Calculated properties

We ran r²SCAN on HSE06 geometries on C_i–O_i in 4H-SiC (4H polytype, charge -1, spin 1/2, about Cs symmetry, nucleus: C with 4 Si at 1.83 to 1.94 Å, 3.13 Å from the atom with the most spin, mean of 2 alike) (remark: in a test radical the isotropic part was over 25% off the all-electron value) and found that its isotropic ¹³C hyperfine coupling constant is 25.8 MHz and its dipolar ¹³C hyperfine coupling constant T (A∥ = a_iso + 2T) is 2.53 MHz.